DFT results

## Ge3SSeTe (Cm, no. 8), Bi(Ge) (next to 3 Se and 3 Te), biaxial ε_∥ = -1.5% on (11-20), doping level 1/12
LDA results
remark: doubtful: it includes the strain energy of another functional's geometry
ΔE_sub: 0.59 eV

## 2H-WS2 (P63/mmc), Sb substituting for S, under +2.4% of biaxial strain in the (0001) plane, 1 in 16
PBE+D3(BJ) results
ΔE_sub: 2.68 eV

## Si3As4 (P-43m), Sn substituting for As, 1 in 16
SCAN results
remark: doubtful: it includes the strain energy of another functional's geometry
ΔE_sub: 1.18 eV

## TiTaAlC (P-3m1, no. 164), Zn(Al), 1 out of 8
PET-MAD-S 1.6 (machine-learned potential) results
ΔE_sub: 0.58 eV

## PbSi5Ge6 (P3m1, no. 156), Bi(Ge) (site 2 of 6), 1 out of 18
PBE results
ΔE_sub: 1.26 eV

## TaSiC2 (R3m, no. 160), P(Si), 1 out of 7
PBEsol results
remark: doubtful: it includes the strain energy of another functional's geometry
ΔE_sub: 0.93 eV

## W2CoAl5 (P4/mmm, no. 123), Cd(Al) (next to 8 Al and 4 W), 1 out of 20
MACE-MPA-0 (machine-learned potential) results
ΔE_sub: 1.69 eV

## PtCuAl3 (P-3m1, no. 164), Zn(Al) (next to 6 Al, 1 Cu and 4 Pt), 1 out of 18
PBEsol results
remark: doubtful: it includes the strain energy of another functional's geometry
ΔE_sub: 0.35 eV